{"compound": "(100)-oriented CuYAs2 surface", "space_group": "No. 139", "system": "9.6 Å slab", "method": "HSE06", "theoretical energy gap [eV]": 0.0}
{"compound": "(110)-oriented SnCuScSe2Te surface", "space_group": "No. 63", "system": "11.3 Å slab", "method": "SCAN+rVV10", "theoretical min. direct gap [eV]": 0.982}
{"compound": "Sr6Mg2N", "space_group": "Fm-3m", "system": "neutral Sr vacancy, 36-atom cell", "method": "HSEsol", "N(E) within ~0.4 eV of EF [states/eV per atom]": 0.774}
{"compound": "(100)-oriented Ta2TiSi2 surface", "space_group": "No. 127", "system": "6.6 Å slab", "method": "HSE06", "work function Φ [eV]": 4.2}
{"compound": "Sn3Hf2S4Se6", "space_group": "No. 156", "system": "neutral hafnium vacancy (next to 6 S), 45-atom simulation cell, with respect to the elemental phases", "method": "MACE-MPA-0+D3(BJ) (machine-learned potential)", "formation energy [eV]": 8.5}
{"compound": "Pt3IrCa2Si4", "space_group": "No. 115", "system": "neutral interstitial nitrogen atom, 30-atom simulation cell, with respect to the elemental phases", "method": "r2SCAN", "formation energy [eV]": 1.0}
{"compound": "AlScCu2Sr2N2", "space_group": "No. 74", "method": "BLYP", "remark": "doubtful: it includes the strain energy of another functional's geometry", "formation energy per atom [eV/atom]": -0.8}
{"compound": "Zn2Au2Pd", "space_group": "No. 166", "method": "r2SCAN+SOC", "N(E) within ~0.4 eV of EF [states/eV per atom]": 0.233}
{"compound": "(101)-oriented Sn3YLa4 surface", "space_group": "No. 140", "system": "11.1 Å slab", "method": "r2SCAN+SOC", "γ_surf [J m-2]": 0.9}
{"compound": "PtNi3", "space_group": "No. 194", "method": "PBEsol", "polycrystalline transverse sound velocity [km/s]": 2.450, "Debye temperature from elastic wave velocities [K]": 361.6}
{"compound": "Ti2Hf3Se8Te2", "system": "chlorine substituting for selenium (site 1 of 8) in a sheet, on 1 of 16 sublattice sites", "method": "PBEsol", "substitutional energy [eV]": -0.8}
{"compound": "Ti4SiC2", "space_group": "No. 63", "method": "PET-OMAD-S (machine-learned potential)", "bulk modulus [GPa]": 175}
{"compound": "β-bismuth niobate", "system": "zinc substituting for bismuth (6-fold site), on 1 of 4 sublattice sites", "method": "HSE06", "a-axis length [Å]": 5.449, "lattice constant b [Å]": 7.731, "unit-cell parameter c [Å]": 7.691, "average distance from the dopant site to its 6 nearest neighbors [Å]": 2.352, "change in average atomic volume [%]": -3.974}
{"compound": "2H-tin disulfide", "space_group": "No. 164", "system": "atomically thin sheet, 3-layer stack", "method": "r2SCAN+rVV10", "ionisation energy [eV]": 7.1, "observed": "SnS2 (P-3m1): ionisation energy = 6.44 eV (single crystal, 300 K, slight surface contamination, possible band bending, XPS)"}
{"compound": "NiBi2F8", "space_group": "C2/m", "method": "r2SCAN+rVV10", "remark": "not the ground state", "formation energy per atom [eV/atom]": -2.4}
{"compound": "(001)-oriented Pb2SrF6 surface", "space_group": "No. 71", "system": "6.2 Å slab", "method": "r2SCAN", "γ_surf [J m-2]": 0.3}
{"compound": "ZrMg14Ca", "space_group": "No. 123", "system": "neutral zirconium antisite on the magnesium site (site 1 of 5), 32-atom simulation cell, with respect to the elemental phases", "method": "r2SCAN", "formation energy [eV]": 0.1}
{"compound": "(010)-oriented NbSi2C3 surface", "space_group": "No. 44", "system": "9.7 Å slab", "method": "r2SCAN+SOC", "work function Φ [eV]": 5.5}
{"compound": "(100)-oriented Pt2CoHf surface", "space_group": "No. 139", "system": "3.9 Å slab", "method": "r2SCAN", "work function Φ [eV]": 4.5}
{"compound": "LaPd2Au", "space_group": "Pmma", "system": "(001) surface, 6.8 Å film", "method": "r2SCAN", "γ_surf [J m-2]": 1.0}
{"compound": "Fe4Sr4O11", "space_group": "No. 65", "system": "chlorine substituting for oxygen (site 2 of 3), on 1 of 22 sublattice sites", "method": "PBEsol+DMFT", "remark": "not the ground state", "highest long-lived on-site d-electron moment in the paramagnetic (PM) phase [μ_B]": 4.518, "largest equal-time local magnetic moment of any d shell [μ_B]": 4.568}
{"compound": "AlMn2Cr", "space_group": "No. 123", "system": "gallium substituting for aluminum, Ga doping level: 25%", "method": "r2SCAN", "remark": "doubtful", "a-axis length [Å]": 3.104, "unit-cell parameter c [Å]": 5.964, "average distance from the dopant site to its 14 nearest neighbors [Å]": 2.843, "change in average atomic volume [%]": 0.090}
{"compound": "InCuNi4", "space_group": "No. 216", "system": "zinc substituting for nickel, on 1 of 16 sublattice sites", "method": "LDA", "remark": "not the ground state; doubtful: it includes the strain energy of another functional's geometry", "substitutional energy [eV]": -0.2}
{"compound": "(010)-oriented ZrCu2Na2S4 surface", "space_group": "No. 12", "system": "5.5 Å slab", "method": "r2SCAN", "γ_surf [J m-2]": 0.7}